{"formula": "hexagonal HfZrN2", "sg": "P-6m2", "case": "-3.6% biaxial strain in the (0001) plane, other dimensions held", "xc": "PET-MAD-S 1.6 (machine-learned potential)", "lowest optical phonon frequency at Γ (imaginary shown as negative) [cm⁻¹]": 178.2}
{"formula": "NbMoN2", "sg": "Imm2", "case": "+1.5% biaxial strain in the (001) plane", "xc": "PBEsol", "atomic volume [Å³ per atom]": 10}
{"formula": "cubic Rb2SiF6", "case": "-0.5% uniaxial strain along [001]", "xc": "PBEsol", "m_e* [mₑ]": 0.53}
{"formula": "monoclinic Ta5MoC6", "sg": "C2/m", "case": "at 20 GPa", "xc": "PBE", "electronic density of states near the Fermi level (within about 0.4 eV) [states/eV per atom]": 0.325}
{"formula": "TiSi2-type RuAl2", "xc": "PET-OMat-S (machine-learned potential)", "atomic volume [Å³ per atom]": 14}
{"formula": "cubic Tl6NbAsSe8", "sg": "P-43m", "case": "-1% biaxial strain in the (001) plane", "xc": "PBE", "atomic volume [Å³ per atom]": 32}
{"formula": "SnPbSi6", "sg": "R3m", "xc": "PW91", "remark": "without LO-TO splitting", "top zone-centre optical mode [cm⁻¹]": 429}
{"formula": "monoclinic GeSi2N4", "sg": "Pm", "xc": "PBEsol", "calculated direct gap E_g,dir [eV]": 3.673}